DFT results

| formula | space group | system | theory | remark | result | measured |
|---|---|---|---|---|---|---|
| GaAlO3 | Cm | neutral gallium monovacancy (VGa) (6-fold site), simulation box of 30 atoms | PBE | - | total magnetic moment per cell 2.998 μ_B; maximum spin magnetic moment on a single atom 0.420 μ_B | - |
| Sm2O2Te | I4/mmm | - | r2SCAN | - | electronic density of states near the Fermi level (within about 0.2 eV) 1.180 states/eV per atom; electron spin polarization in an energy window around EF 90.77 %; maximum spin magnetic moment on a single atom 4.942 μ_B | - |
| cubic CsO4Cl(110) surface | F-43m | 11.4 Å thick | PBE0@PBE | doubtful: the cells may differ in a second way, such as a distortion that only some of them made, so their differences needn't come from the stated change | calculated bandgap 7.55 eV | - |
| gadolinium antimonide (GdSb) | Fm-3m | (001) slab, 15.3 Å thick | PBE | doubtful | electronic density of states near the Fermi level (within about 0.2 eV) 0.142 states/eV per atom; electron spin polarization in an energy window around EF 6.05 % | - |
| RuNi3(100) surface | Pmmn | 8.2 Å thick | PET-OMat-S (machine-learned potential) | - | specific surface energy 2.04 J/m2 | - |
| Ga3Al2PAs4 | Cm | neutral O interstitial, 30-atom cell | HSE06@PBE | - | calculated largest spacing between adjacent energy levels near the Fermi level 1.820 eV; calculated HOMO-LUMO gap 1.820 eV | - |
| ZrSSe | P3m1 | neutral sulfur-on-selenium antisite (SSe) (site 1 of 3), vs. pure elements, 36 atoms/cell | r²SCAN+D3(BJ) | - | ΔEf -0.48 eV | - |
| Sn3Ge3P2N6 | P-6 | - | MACE-MPA-0 (machine-learned potential) | doubtful: the cell and its end members may not have kept one structure | ΔH_mix relative to Sn3Ge3N8 (P-6) and Sn3Ge3P8 (P-6) 105.6 meV atom⁻¹ | - |
| ZrCuSiP(100) surface | P4/nmm | 5.3 Å thick | WC | - | electronic density of states near the Fermi level (within about 0.2 eV) 0.683 states/eV per atom | - |
| Li2MgBi | P4/mmm | indium-on-bismuth substitution (InBi), 1/8 substitution | r2SCAN | doubtful | ΔE_sub 1.02 eV | - |
| shandite-type Ni3Sn2S2 | - | arsenic-on-tin substitution (AsSn) (8-fold site), 12.5% As-doped | LDA | doubtful | electronic density of states near the Fermi level (within about 0.4 eV) 0.480 states/eV per atom | - |
| Bi2GaAlO6 | R3 | titanium-on-bismuth substitution (TiBi) (site 1 of 2), 1/8 substitution | PBE0+D3(BJ)-ATM | - | calculated HOMO-LUMO gap 3.354 eV; total magnetic moment per cell 1 μ_B; maximum spin magnetic moment on a single atom 0.712 μ_B | - |
| CuO | - | (101) film, about 8 Å thick, with S for the outermost O | LDA | - | work function φ 5.44 eV | - |
| In4AlP3As2(11-20) surface | R3m | 8.2 Å thick | PW91 | - | E_vac − E_CBM 3.96 eV | - |
| 3R-tungsten disulfide | - | nanosheet, 3 ML | PET-OMAD-S+D3(BJ) (machine-learned potential) | - | cleavage energy Ecl 0.96 J/m2 | - |
| Ga2TeSe | P63mc | nanosheet, 3 ML | PBE+D3(BJ) | doubtful | E_vac − E_VBM 5.43 eV | - |
| MoReS2Te2(110) surface | Imm2 | 5.0 Å thick | PBE | - | work function φ 4.73 eV | - |
| aluminum niobate (AlNbO4) | Pbcn | (010) slab, 5.6 Å thick | SevenNet-0 (machine-learned potential) | - | specific surface energy 0.65 J/m2 | - |
| L10 PtZn(110) surface | P4/mmm | 6.1 Å thick | MACE-MPA-0 (machine-learned potential) | - | specific surface energy 1.47 J/m2 | - |
| gold(I) sulfate (Au2SO4) | Fddd | nanosheet, 4 ML | HSE06 | - | calculated min. direct gap 2.789 eV | - |
| MgCd4HgSe3S3 | Cm | - | AM05 | - | mean atomic volume 26.7 Å³/atom | - |
| CdCl2 | R-3m | sheet, 2 layers | HSE06@PBE | - | E_vac − E_CBM 3.91 eV | - |
| PtNiGeSi(100) surface | Pmn21 | 3.5 Å thick | r2SCAN | - | work function φ 4.94 eV | - |
| Si3Ge3N8 | P-6 | - | PBEsol | - | mean atomic volume 11.4 Å³/atom | - |
| TiAuCu2(110) surface | P4/mmm | 4.5 Å thick | PBEsol | - | work function φ 4.49 eV | - |
| Ag2In(11-20) surface | R-3m | 6.3 Å thick | PBE | - | work function φ 4.16 eV | - |
| bismuth telluride (Bi2Te3) | R-3m | nanosheet, 1L | PBE+D4 | - | E_vac − E_VBM 4.57 eV | Bi2Te3 (R-3m): ionisation energy = 5.3 eV (photoemission threshold) |
| SnGe5 | C2/m | (100) surface, 12.5 Å film, hydrogen-capped | HSEsol | doubtful: the step to a band edge, which was taken from another method's bands, may not hold here | E_vac − E_VBM 4.69 eV | - |
| InAl2P3 | Imm2 | - | PET-MAD-S 1.6 (machine-learned potential) | - | mean atomic volume 22.1 Å³/atom | - |
| NbWSe4 | P-6m2 | antimony-on-selenium substitution (SbSe) (next to 3 Nb), 1/16 substitution | LDA | - | electronic density of states near the Fermi level (within about 0.4 eV) 0.389 states/eV per atom | - |
| Sc2AlN3 | P4/mmm | Se substituting for N (next to 2 Al and 4 Sc), 1 in 24 | PBEsol | - | calculated HOMO-LUMO gap 0.000 eV | - |
| ilmenite-type zinc metagermanate | R-3 | gallium-on-zinc substitution (GaZn), 1/8 substitution | revPBE+D3(BJ) | doubtful: it includes the strain energy of another functional's geometry | ΔE_sub 0.62 eV | - |